Calculated properties

Calculations on trigonal SrCa(SO4)2 (P-3m1, trigonal) with DFT-r2SCAN yield an electron band mass of 0.72 m_e. Calculations on trigonal NaLi2YBi2 (P-3m1, trigonal) with DFT-r2SCAN yield a Li–Bi nearest-neighbor distance of 2.82 angstrom, a Na–Li nearest-neighbor distance of 3.00 angstrom and an Y–Bi nearest-neighbor distance of 3.26 angstrom. With DFT-r2SCAN, we obtain for tetragonal Sr2MgCu3As4 (P-4m2, tetragonal) a G of 39.2 GPa, a modulus of elasticity of 99.9 GPa, a Poisson coefficient of 0.27, a crystallographic density Dx of 5.83 g/cm^3, a B of 73.3 GPa and a universal anisotropic index of 0.24. Calculations on Sc5CuAl4 (P4/mmm) with DFT-r2SCAN yield a mean Bader charge on scandium atoms of 1.32 e, a mean Bader charge on copper atoms of -1.43 e and a mean Bader charge on aluminum atoms of -1.29 e. Calculations on tetragonal La2MgRh3Ge4 (P-4m2, tetragonal) with DFT-r2SCAN yield a Ge 4s PDOS per atom integrated over occupied states of 1.4, a germanium 4s band centre (filled states only, Fermi level at zero) of -8.83 eV, a Ge 4p PDOS per atom integrated over occupied states of 2.9 and a germanium 4p band centre (filled states only, Fermi level at zero) of -2.94 eV. With DFT-r2SCAN, we obtain for tetragonal NbNi15Cu4 (P4/mmm, tetragonal) a magnetization of 0.34 T and a spin polarization P at the Fermi energy of -55 %. With r²SCAN+U, we obtain for cubic GdVF6 (Fm-3m, cubic) a net magnetization of 0.6 Bohr magnetons per atom. With r²SCAN+rVV10, we obtain for orthorhombic C5HF4N (Pnma, orthorhombic) a C 2p PDOS per atom integrated over occupied states of 2.3, a VBM-referenced center of mass of the occupied C 2p partial DOS of -5.78 eV, a H 1s PDOS per atom integrated over occupied states of 0.7, a VBM-referenced center of mass of the occupied H 1s partial DOS of -6.29 eV, a N 2p PDOS per atom integrated over occupied states of 3.6 and a VBM-referenced center of mass of the occupied N 2p partial DOS of -3.84 eV. With r²SCAN+rVV10, we obtain for triclinic C6H7BrClN (P-1, triclinic) a H–N nearest-neighbor distance of 1.03 angstrom, a C–H nearest-neighbor distance of 1.08 angstrom, a minimum C–C interatomic distance of 1.38 angstrom, a C–Cl nearest-neighbor distance of 1.73 angstrom and a H–Br nearest-neighbor distance of 2.26 angstrom. Calculations on orthorhombic CsK5O2I2 (Cmmm, orthorhombic) with r²SCAN+rVV10 yield an O quadrupolar coupling constant CQ (absolute value) of 0.958 MHz, a highest zero-field quadrupole resonance frequency of the O nuclei of 0.287 MHz, a zz component of the I electric-field-gradient tensor in its principal axis system of 3.78 ×10²¹ V/m², a η of the EFG at I of 0.08, an I quadrupolar coupling constant CQ (absolute value) of 62.8 MHz and a highest zero-field quadrupole resonance frequency of the I nuclei of 18.8 MHz. With DFT-r2SCAN, we obtain for monoclinic Na5Mg2Tl4 (P2/m, monoclinic) a D(EF) of 0.37 per eV per atom. With r²SCAN + spin-orbit coupling, we obtain for triclinic C14H15N3S (P-1, triclinic) a SOC-corrected r2SCAN band gap of 2.83 eV. With r²SCAN+rVV10, we obtain for monoclinic Na2TmSbTe4 (P2/m, monoclinic) (remark: 4f levels left out) an energy above the ground-state hull of 4 meV per atom, a crystallographic density Dx of 5.72 g/cm^3 and a formation energy with SOC of -1.020 eV/atom. Calculations on tetragonal Y2VO4(PO4) (I-4m2, tetragonal) with DFT-r2SCAN yield an electronic band gap at the r2SCAN level without SOC of 3.43 eV. With DFT-r2SCAN, we obtain for Ti3Pt (Pm-3n) a Ti 3d PDOS per atom integrated over occupied states of 2.9, a titanium 3d band centre (filled states only, Fermi level at zero) of -1.46 eV, a Pt 5d PDOS per atom integrated over occupied states of 8.8 and a platinum 5d band centre (filled states only, Fermi level at zero) of -4.16 eV. With DFT-r2SCAN, we obtain for orthorhombic WRuIr2 (Cmcm, orthorhombic) a W 5d PDOS per atom integrated over occupied states of 4.8, a tungsten 5d band centre (filled states only, Fermi level at zero) of -3.66 eV, a Ru 4d PDOS per atom integrated over occupied states of 7.2, a ruthenium 4d band centre (filled states only, Fermi level at zero) of -3.27 eV, an Ir 5d PDOS per atom integrated over occupied states of 7.8 and an iridium 5d band centre (filled states only, Fermi level at zero) of -3.96 eV.